DFT results

compound & symmetry & system & measured & theory & remark & result \\
\hline
tetragonal As₆In₇Sb & I4̄m2 & - & - & PET-OMAD-S+D3(BJ) (machine-learned potential) & - & G_VRH 23.99 GPa; Hill Young's modulus EH 63.13 GPa; elastic stiffness constant C11 94.43 GPa; elastic stiffness constant C12 29.79 GPa; elastic stiffness constant C13 47.13 GPa; elastic stiffness constant C33 76.17 GPa \\
trigonal C₂IY₃ & P3̄m1 & - & - & MACE-MPA-0 (machine-learned potential) & - & elastic stiffness constant C44 27.69 GPa; Poisson's ratio νH in the Hill approximation 0.273; speed of sound (longitudinal, polycrystalline) 4.994 km/s; S-wave velocity of the polycrystalline material 2.791 km/s; ΘD (elastic) 332.9 K \\
hcp Fe & P63/mmc & (11-20) surface, 3.6 Å film & - & GGA-PBEsol & doubtful & electronic density of states near the Fermi level (within about 0.2 eV) 2.046 states/eV per atom \\
rock-salt InN & Fm-3m & (110) surface, 4.9 Å film & - & MACE-MPA-0 (machine-learned potential) & - & surface energy per unit area 1.6 J/m² \\
monoclinic ClNaO₃ (001) & P2₁/m & 18.7 Å film & - & GGA-PBE & - & electron affinity χ 1.7 eV \\
monoclinic PbS₂Zn (010) & Cm & 7.5 Å film & - & GGA-PBE & doubtful: the cells may differ in a second way, such as a distortion that only some of them made, so their differences needn't come from the stated change & electron affinity χ 3.1 eV \\
trigonal SSeSn & P3m1 & - & - & PBE+D3(BJ) & - & a-axis lattice constant 3.754 Å; unit cell dimension c 17.86 Å \\
trigonal AlGaP₂ (112̄0) & P3m1 & 7.7 Å film & - & optB88-vdW & - & electron affinity χ 3.9 eV \\
rhombohedral HgSSeZn & R3m & neutral Hg vacancy (site 2 of 4), 48-atom cell, from the pure elements & - & r²SCAN & doubtful: it includes the strain energy of another functional's geometry & formation energy 1.3 eV \\
aluminum nitride (112̄0) & - & 7.8 Å film & bulk AlN (wurtzite, P63mc): band gap = 6.2 eV (300 K, direct) & HSE03 & - & theoretical band gap Eg 3.7 eV \\
orthorhombic Au₂CdGe₂Na (100) & Imm2 & 6.4 Å film & - & GGA-PBEsol & doubtful & electronic density of states near the Fermi level (within about 0.2 eV) 0.274 states/eV per atom \\
orthorhombic MgO₂Zn (010) & Pmmn & 6.4 Å film & Mg0.5Zn0.5O (alloy): band gap = 4.5 eV (film, metastable solid solution) & revPBE+D3(BJ) & - & theoretical band gap Eg 2.2 eV \\
tetragonal molybdenum dioxide & - & neutral O vacancy, 24-atom cell, O-rich & - & GGA-PBE & doubtful & formation energy 4.1 eV \\
In2GaAl2Sb5 & Imm2 & (100) surface, 9.1 Å film & - & GGA-PBEsol & - & theoretical Eg^dir 0.915 eV \\
orthorhombic HgMg₂SeTe₂ (100) & Imm2 & 4.5 Å film & - & GGA-PBE & - & VBM depth below vacuum 5.5 eV \\
tetragonal Co₂Mo₂Ni (110) & I4/mmm & 7.4 Å film & - & GGA-PBEsol & - & surface energy per unit area 3.0 J/m² \\